Computed values

## Zr₂ON₂ (C2/m, No. 12), Sb atom occupying a Zr lattice site
the study of a defect (r2SCAN, against HSE06's band edges, with one trapped carrier's self-interaction removed) results
defect formation enthalpy at mid-gap EF under the growth conditions most favourable to the defect: 2.04 eV
photon energy ħω_max at the maximum of the defect emission band: 1.69 eV
classical energy barrier to non-radiative capture at the defect: 0.99 eV